First-principles data

| formula | system | method | remark | result |
|---|---|---|---|---|
| amorphous Al2O3 on an amorphous SiO2 substrate | Si atom (bonded to 1 H at 1.47 Å and 3 O at 1.59 to 1.69 Å; bonded to the added H; 0.1 Å into the amorphous Al2O3 from the interface) at an O vacancy with added H (charge +1; 0.3 Å into the amorphous Al2O3 from the interface) in a stack | HSE06 ΔSCF | atoms' shifts narrowly missed their lab check; one small model of the interface; includes a wider rearrangement of the stack; the frozen core made Si's shifts 12% too large in test molecules; includes this model's interface dipole | core-level Si 2p binding-energy shift (relative to the mean line inside the amorphous SiO2 without the defect) -0.19 eV |
| amorphous Al2O3 on an amorphous Si3N4 substrate | Si atom (bonded to 4 N at 1.71 to 1.82 Å; 5.6 Å into the amorphous Si3N4 from the interface) in a stack | r2SCAN ΔSCF on HSE06 geometries | atoms' shifts narrowly missed their lab check; one small model of the interface; the frozen core made Si's shifts 12% too large in test molecules | core-level Si 2p binding-energy shift (relative to the mean line inside the amorphous Si3N4) 0.06 eV |